First-principles data

According to PBEsol, a (11-20) film of Ag5Al (about 9 Å thick ({110} on the underlying cubic axes), with Au for the outermost Ag) has a calculated band gap of 0.00 eV.

According to HSE06, Fe2PdAl2B2 [Cmmm] has a calculated band gap of 0.00 eV.